- hexagonal Hf4GaSnN2 (space group P-6m2): r²SCAN mean Bader charge (Hf) 1.53 e, mean Bader charge (Ga) -1.13 e, mean Bader charge (Sn) -0.98 e, mean Bader charge (N) -2.00 e
- MgAl2S4 (space group Fd-3m): r²SCAN mean Bader charge (Mg) 1.68 e, mean Bader charge (Al) 2.37 e, mean Bader charge (S) -1.60 e
- monoclinic Ba2Mg2Pd (space group C2/c): r²SCAN mean Bader charge (Ba) 0.94 e, mean Bader charge (Mg) 0.42 e, mean Bader charge (Pd) -2.71 e
- tetragonal ThSbSe (space group P4/nmm): r2SCAN+rVV10 mean Bader charge (Th) 1.93 e, mean Bader charge (Sb) -0.63 e, mean Bader charge (Se) -1.29 e
- orthorhombic CaAu5In2 (space group Immm): r²SCAN mean Bader charge (Ca) 1.48 e, mean Bader charge (Au) -0.61 e, mean Bader charge (In) 0.79 e
- PdTi6S12 (space group C2/m): r²SCAN mean Bader charge (Pd) 0.42 e, mean Bader charge (Ti) 1.83 e, mean Bader charge (S) -0.95 e
- orthorhombic zinc nitride fluoride (space group Pna21): r²SCAN mean Bader charge (Zn) 1.15 e, mean Bader charge (N) -1.48 e, mean Bader charge (F) -0.81 e
- orthorhombic La2Ni3P (space group Fmmm): r²SCAN mean Bader charge (La) 1.48 e, mean Bader charge (Ni) -0.61 e, mean Bader charge (P) -1.14 e
- hexagonal CsNpO2(CO3) (space group P63/mmc): r2SCAN+U mean Bader charge (Cs) 0.91 e, mean Bader charge (Np) 2.65 e, mean Bader charge (C) 2.35 e, mean Bader charge (O) -1.18 e
- tetragonal SrMgAgSi2 (space group I-4m2): r²SCAN mean Bader charge (Sr) 1.38 e, mean Bader charge (Mg) 1.55 e, mean Bader charge (Ag) -0.59 e, mean Bader charge (Si) -1.17 e
- tetragonal Sr2MgIn3Ga4 (space group P-4m2): r²SCAN mean Bader charge (Sr) 1.39 e, mean Bader charge (Mg) 1.44 e, mean Bader charge (In) -0.35 e, mean Bader charge (Ga) -0.79 e
- tetragonal BaMgIrIn2 (space group P4/mmm): r²SCAN mean Bader charge (Ba) 1.07 e, mean Bader charge (Mg) 1.36 e, mean Bader charge (Ir) -2.36 e, mean Bader charge (In) -0.04 e
- orthorhombic Cs2PdBrCl3 (space group Amm2): r2SCAN+rVV10 mean Bader charge (Cs) 0.86 e, mean Bader charge (Pd) 0.59 e, mean Bader charge (Br) -0.51 e, mean Bader charge (Cl) -0.60 e
- monoclinic Li2Mn3CrO8 (space group C2/m): r2SCAN+U mean Bader charge (Li) 0.90 e, mean Bader charge (Mn) 1.94 e, mean Bader charge (Cr) 1.85 e, mean Bader charge (O) -1.18 e
- orthorhombic NaCuSe2 (space group Pnnm): r²SCAN mean Bader charge (Na) 0.85 e, mean Bader charge (Cu) 0.50 e, mean Bader charge (Se) -0.68 e
- YV2Fe10 (space group Immm): r²SCAN mean Bader charge (Y) 1.65 e, mean Bader charge (V) 0.72 e, mean Bader charge (Fe) -0.31 e
- hexagonal Hf2WB6 (space group P6/mmm): r²SCAN mean Bader charge (Hf) 1.69 e, mean Bader charge (W) 1.00 e, mean Bader charge (B) -0.73 e
- Sc6WTe2 (space group P-62m): r²SCAN mean Bader charge (Sc) 1.27 e, mean Bader charge (W) -4.03 e, mean Bader charge (Te) -1.81 e
- monoclinic TiTa (space group P21/m): r²SCAN mean Bader charge (Ti) 0.65 e, mean Bader charge (Ta) -0.65 e
- C-type gadolinium sesquioxide: r²SCAN mean Bader charge (Gd) 2.12 e, mean Bader charge (O) -1.42 e
- AuSeBr (space group Pnma): r2SCAN+rVV10 mean Bader charge (Au) 0.28 e, mean Bader charge (Se) 0.09 e, mean Bader charge (Br) -0.37 e
- orthorhombic Ta4Cr3Fe (space group Pmmm): r²SCAN mean Bader charge (Ta) 0.46 e, mean Bader charge (Cr) -0.29 e, mean Bader charge (Fe) -0.98 e
- hexagonal LaCo4Ga (space group P-6m2): r²SCAN mean Bader charge (La) 1.40 e, mean Bader charge (Co) -0.31 e, mean Bader charge (Ga) -0.17 e
- monoclinic AuSe2Br (space group Cm): r2SCAN+rVV10 mean Bader charge (Au) 0.19 e, mean Bader charge (Se) 0.12 e, mean Bader charge (Br) -0.44 e
- monoclinic IrSbXeF12 (space group Cc): r2SCAN+rVV10 mean Bader charge (Ir) 2.51 e, mean Bader charge (Sb) 3.39 e, mean Bader charge (Xe) 1.30 e, mean Bader charge (F) -0.60 e
- orthorhombic YSc3As4 (space group Cmmm): r²SCAN mean Bader charge (Y) 1.79 e, mean Bader charge (Sc) 1.69 e, mean Bader charge (As) -1.71 e
- Mg3TaPd12 (space group P4/mmm): r²SCAN mean Bader charge (Mg) 1.61 e, mean Bader charge (Ta) 1.65 e, mean Bader charge (Pd) -0.54 e
- Y4SeS3 (space group Pm-3m): r²SCAN mean Bader charge (Y) 1.72 e, mean Bader charge (Se) -1.70 e, mean Bader charge (S) -1.72 e
- Ca3Mg4Zn4 (space group Immm): r²SCAN mean Bader charge (Ca) 1.33 e, mean Bader charge (Mg) 1.20 e, mean Bader charge (Zn) -2.20 e
- filled skutterudite SrRu4As12: r²SCAN mean Bader charge (Sr) 1.45 e, mean Bader charge (Ru) -0.07 e, mean Bader charge (As) -0.10 e
- orthorhombic VWMo6 (space group Cmmm): r²SCAN mean Bader charge (V) 0.79 e, mean Bader charge (W) -0.25 e, mean Bader charge (Mo) -0.09 e
- NdNi4B (space group P6/mmm): r²SCAN mean Bader charge (Nd) 1.49 e, mean Bader charge (Ni) -0.29 e, mean Bader charge (B) -0.34 e